Calculated properties

orthorhombic Ge2ZrTiO8 (#35) by HSE06 => theoretical energy band gap 3.6 eV